Simulation summary

Compound  Symmetry  Method  Net magnetic moment [μB/atom]
Fe2Sr2O5  Ima2  r2SCAN+U  0.00
GeTa2Te6  C2/m  r2SCAN+rVV10  0.00